MgTiGe₂O₇ (space group C2, #5) / DFT-PBEsol / hole effective mass (harmonic mean over directions) 1.496 m_0
K₅BiO₅ (space group C2/m, #12) / hybrid DFT (HSE06) / calculated smallest direct gap 2.350 eV
AgCo₄ (space group I4/m, #87), +3% biaxial strain in the (001) plane / DFT-PBEsol / out-of-plane strain normal to (001) -4.245 %
Sn₃Br₄I₂ (space group P3̄m1, #164), -1% biaxial strain in the (0001) plane / r2SCAN+rVV10 / volume per atom 35.9 A^3/atom
HfNb₂CrC₄ (space group C2/m, #12) / hybrid DFT (HSE06) / net spin moment 0.30 μ_B/atom
magnesium metagermanate (space group P4mm, #99), on the lattice of MgTiO3 / rev-vdW-DF2 / CBM effective mass 0.16 m_0
LuGaO3 (space group P63/mmc) / DFT (r2SCAN) / volume per atom 12.0 A^3/atom
HfZrCo₂Au₂Zn₂ (space group P4̄m2, #115) / HISS / net spin moment 0.47 μ_B/atom
GaAl₃P₂Sb₂ (space group Cm, #8) / hybrid DFT (HSE06) / calculated smallest direct gap 1.083 eV
4H-SiC (space group P63mc), +1.5% shear strain between [1-100] and [11-20] / evGW@r2SCAN / calculated smallest direct gap 4.659 eV [experimental value: unstrained SiC (cubic, F-43m): smallest direct gap 6.0 eV (300 K)]
Mg₃P₂O₈ (space group Cmce, #64), -2% biaxial strain in the (001) plane / DFT-PBEsol (remark: doubtful) / hole effective mass (harmonic mean over directions) 2.335 m_0
Sn4SSeTe2 (space group Cmmm) / PET-OMAD-S (machine-learned potential) / volume per atom 28.3 A^3/atom
Hf3TaSiGe (space group Ama2) / vdW-DF3-opt2 / near-Fermi-level density of states (DOS, window half-width ≈ 0.4 eV) 0.423 states/eV per atom
rock-salt TaC (space group Fm-3m), -0.8% biaxial strain in the (001) plane / DFT-PBEsol / calculated E_gap 0.00 eV
Sc₄BSb₂ (space group I4/mmm, #139), -1% biaxial strain in the (100) plane / DFT (r2SCAN) / near-Fermi-level density of states (DOS, window half-width ≈ 0.2 eV) 0.647 states/eV per atom / ΔE vs. the undeformed cell 2.832 meV atom⁻¹ / avg. in-plane stress (+ = tension) -2.085 GPa
MgHf₄N₅ (space group I4/m, #87), +1.5% uniaxial strain along [001], other dimensions held / MS0 / near-Fermi-level density of states (DOS, window half-width ≈ 0.2 eV) 0.204 states/eV per atom